DFT results

I-42m Zr3GeO8(001) on Fm-3m TiC(100) by r²SCAN+rVV10 (remark: an idealized interface; this method failed its lab check) → relaxed-ion inverse interface capacitance 0.1 m²/F, relaxed-ion interfacial contribution to the equivalent oxide thickness 0.0 Å